SiO2-capped Si0.5Ge0.5(001) pseudomorphically strained to silicon, O atom (bonded to 2 Si at 1.60 to 1.63 Å with an angle of 143°; 2.6 Å from the defect's centre; 1.3 Å into the Si0.5Ge0.5 from the interface) at interstitial H (charge +1; 1.8 Å into the Si0.5Ge0.5 from the interface) in a stack
functional: HSE
remark: one small model of the interface; the alloy is an ordered stand-in; includes a wider rearrangement of the stack
IAO partial charge on O in the ground state: -0.89 e

amorphous HfO2 with an amorphous La2O3 overlayer, O atom (bonded to 3 La at 2.25 to 2.35 Å; 3.8 Å from the defect's centre; 6.1 Å into the amorphous La2O3 from the interface) at an O vacancy (charge 0; 3.5 Å into the amorphous La2O3 from the interface) in a stack
functional: HSE
remark: one small model of the interface; includes a wider rearrangement of the stack; atoms move off their sites; the atoms were relaxed in a higher electronic state
IAO partial charge on O in the ground state: -0.67 e

amorphous InGaZnO4 with an amorphous HfO2 overlayer, O atom (bonded to 3 Hf at 2.06 to 2.56 Å and 1 Zn at 2.13 Å; 2.2 Å from the defect's centre; 1.6 Å into the amorphous HfO2 from the interface) at an O vacancy (charge +2; 3.3 Å into the amorphous HfO2 from the interface) in a stack
functional: HSE
remark: one small model of the interface
IAO partial charge on O in the ground state: -0.88 e

amorphous In2O3 with an amorphous HfO2 overlayer, O atom (bonded to 1 N at 1.22 Å and 1 In at 2.39 Å with an angle of 114°; bonded to the added N; 1.6 Å into the amorphous In2O3 from the interface) at an O vacancy with 2 N in place of 2 O beside it (charge +6; 0.7 Å into the amorphous In2O3 from the interface) in a stack
functional: HSE
remark: one small model of the interface; includes a wider rearrangement of the stack; an unsure alignment; atoms move off their sites; the defect has rebonded away from its first site
IAO partial charge on O in the ground state: -0.31 e

GeO2/Ge(001), O atom (bonded to 1 Ge at 1.65 Å; 0.0 Å from the defect's centre; 5.1 Å into the amorphous GeO2 from the interface) at an O dangling bond (backed by one Ge) (charge -1; 5.1 Å into the amorphous GeO2 from the interface) in a stack
functional: HSE
remark: one small model of the interface
IAO partial charge on O in the ground state: -0.94 e

SiO2 on Si(001), O atom (bonded to 2 Si at 1.64 to 1.65 Å with an angle of 136°; 3.5 Å from the defect's centre; 0.2 Å into the amorphous SiO2 from the interface) at a Si dangling bond (backed by three Si, a centre of the Pb family) (charge -1; 0.8 Å into the Si from the interface) in a stack
functional: HSE
remark: one small model of the interface
IAO partial charge on O in the ground state: -0.90 e

amorphous InGaZnO4 with an amorphous Al2O3 overlayer, O atom (bonded to 1 Ga at 1.84 Å, 1 Zn at 2.04 Å and 1 In at 2.16 Å; 2.7 Å from the defect's centre; 1.7 Å into the amorphous InGaZnO4 from the interface) at an O vacancy (charge 0; 3.9 Å into the amorphous InGaZnO4 from the interface) in a stack
functional: HSE
remark: one small model of the interface; includes a wider rearrangement of the stack
IAO partial charge on O in the ground state: -0.90 e

amorphous In3GaZn2O8 with an amorphous HfO2 overlayer, O atom (bonded to 4 Hf at 2.21 to 2.32 Å; 2.9 Å from the defect's centre; 3.2 Å into the amorphous HfO2 from the interface) at an O vacancy (charge +2; 0.4 Å into the amorphous HfO2 from the interface) in a stack
functional: HSE
remark: one small model of the interface; includes a wider rearrangement of the stack; atoms move off their sites
IAO partial charge on O in the ground state: -0.84 e

(1-100) GaN capped with SiO2, O atom (bonded to 2 Si at 1.62 Å with an angle of 142°; 4.8 Å from the defect's centre; 4.1 Å into the amorphous SiO2 from the interface) at an O vacancy (charge 0; 5.5 Å into the amorphous SiO2 from the interface) in a stack
functional: HSE
remark: one small model of the interface
IAO partial charge on O in the ground state: -0.92 e

a-HfO2/1L-MoS2 heterostructure, O atom (bonded to 1 H at 0.96 Å and 2 Hf at 2.10 to 2.16 Å; bonded to the added H; 1.1 Å into the amorphous HfO2 from the interface) at Cl on S's site with added H (charge 0; spin moment 2 μB; 0.5 Å into the monolayer MoS2 from the interface) in a stack
functional: HSE06 on HSE06+D3(BJ) geometries
remark: one small model of the interface
IAO partial charge on O in the ground state: -0.75 e

HfO2/SiO2 on (001) Si0.5Ge0.5 coherently strained to silicon, O atom (bonded to 3 Hf at 1.95 to 2.23 Å; 0.1 Å into the amorphous SiO2 from the SiO2/HfO2 interface nearest the channel's lower face) in a stack
functional: HSE
remark: one small model of the interface; the alloy is an ordered stand-in
IAO partial charge on O in the ground state: -0.72 e

o-Hf0.5Zr0.5O2(100) on a-SiO2, O atom (bonded to 1 O at 1.45 Å, 1 Al at 1.98 Å and 1 Zr at 2.07 Å; bonded to the added Al; 1.6 Å into the orthorhombic Hf0.5Zr0.5O2 from the interface) at an O vacancy with 2 Al in place of Hf and Zr beside it (charge +2; 1.2 Å into the orthorhombic Hf0.5Zr0.5O2 from the interface) in a stack
functional: HSE
remark: one small model of the interface; the alloy is an ordered stand-in
IAO partial charge on O in the ground state: -0.40 e

amorphous SiO2 with an amorphous HfO2 overlayer, O atom (bonded to 1 O at 1.45 Å, 1 Si at 1.75 Å and 1 Hf at 2.33 Å; bonded to the added O; 1.7 Å into the amorphous SiO2 from the interface) at interstitial O (charge 0; 2.2 Å into the amorphous SiO2 from the interface) in a stack
functional: HSE
remark: one small model of the interface
IAO partial charge on O in the ground state: -0.45 e

Al2O3/Ge(001), O atom (bonded to 1 Al at 1.88 Å and 2 Ge at 1.91 to 1.92 Å; 4.2 Å from the defect's centre; 0.6 Å into the amorphous Al2O3 from the interface) at a Ge dangling bond (backed by three Ge) with N in place of the Ge (charge -1; spin moment 1 μB; 1.2 Å into the Ge from the interface) in a stack
functional: HSE
remark: one small model of the interface
IAO partial charge on O in the ground state: -0.77 e

amorphous InGaZnO4 with an amorphous SiO2 overlayer, O atom (bonded to 3 Si at 1.76 to 1.81 Å; 4.7 Å from the defect's centre; 5.7 Å into the amorphous SiO2 from the other interface) at an O vacancy (charge +2; 3.0 Å into the amorphous SiO2 from the interface) in a stack
functional: HSE
remark: one small model of the interface; includes a wider rearrangement of the stack; atoms move off their sites
IAO partial charge on O in the ground state: -0.84 e

HfO2/SiO2/(001) Si heterostructure, O atom (bonded to 3 Hf at 1.96 to 2.07 Å; 1.5 Å from the defect's centre; 2.2 Å into the amorphous HfO2 from the SiO2/HfO2 interface nearest the channel's upper face) at an O vacancy (charge +2; 1.6 Å into the amorphous HfO2 from the SiO2/HfO2 interface nearest the channel's upper face) in a stack
functional: HSE
remark: one small model of the interface; includes a wider rearrangement of the stack; atoms move off their sites; the defect has rebonded away from its first site
IAO partial charge on O in the ground state: -0.68 e

amorphous HfO2 on amorphous InGaZn4O7, O atom (bonded to 3 Zn at 1.94 to 2.08 Å and 1 In at 2.21 Å; 4.9 Å from the defect's centre; 3.3 Å into the amorphous InGaZn4O7 from the interface) at an O vacancy with added N (charge +2; spin moment 1 μB; 0.6 Å into the amorphous HfO2 from the interface) in a stack
functional: HSE
remark: one small model of the interface; includes a wider rearrangement of the stack
IAO partial charge on O in the ground state: -1.21 e

amorphous SiO2 with an amorphous Al2O3 overlayer, added O atom (bonded to 1 O at 1.30 Å and 1 Al at 1.82 Å with an angle of 119°; 0.1 Å into the amorphous Al2O3 from the interface) at interstitial O (charge +1; spin moment 1 μB; 0.1 Å into the amorphous Al2O3 from the interface) in a stack
functional: HSE
remark: one small model of the interface; a lower structure may be missing
IAO partial charge on O in the ground state: -0.20 e

Al2O3/In0.5Ga0.5As(001) stack (As-terminated substrate), added O atom (bonded to 1 H at 0.97 Å, 1 Al at 1.83 Å and 1 As at 2.00 Å; 0.2 Å into the In0.5Ga0.5As from the interface) at an As dangling bond (backed by one Al, one Ga and one In) with added OH (charge 0; 0.6 Å into the In0.5Ga0.5As from the interface) in a stack
functional: HSE
remark: one small model of the interface; the alloy is an ordered stand-in
IAO partial charge on O in the ground state: -0.70 e

amorphous In3GaZn2O8 with an amorphous Al2O3 overlayer, O atom (bonded to 3 Al at 1.79 to 1.86 Å; 2.5 Å from the defect's centre; 4.6 Å into the amorphous Al2O3 from the interface) at an O vacancy (charge 0; 3.3 Å into the amorphous Al2O3 from the interface) in a stack
functional: HSE
remark: one small model of the interface
IAO partial charge on O in the ground state: -0.90 e